Within GGA-PBEsol, Mg₂ZrTiO₆ (I4/m, no. 87) is found to have a formation energy per atom of -2.84 eV/atom.
TaNb₅N₆ (Pmm2, no. 25) was studied in GGA-PBEsol, where its formation energy per atom equals -1.38 eV/atom.
Within SCAN, InAlAsN (Pmm2, no. 25) (remark: doubtful: it includes the strain energy of another functional's geometry) is found to have a formation energy per atom of -0.36 eV/atom.
Pt3Zn3Ge2 (R3m) was studied in RPBE, where its formation energy per atom equals -0.22 eV/atom.
Within rev-vdW-DF2, Hf₃N₄ (I-43d, no. 220) (remark: doubtful: it includes the strain energy of another functional's geometry) is found to have a formation energy per atom of -1.78 eV/atom.
Within GGA-PBE, CdSnSe₂ (P4mm, no. 99) (remark: doubtful: it includes the strain energy of another functional's geometry) is found to have a formation energy per atom of -0.23 eV/atom.
Within PET-MAD-S 1.6 (machine-learned potential), La2Ag4AlGa (R-3m) is found to have a formation energy per atom of -0.29 eV/atom.
Within DFT-LDA, CaSn₂AsBi (P3m1, no. 156) is found to have a formation energy per atom of -0.22 eV/atom.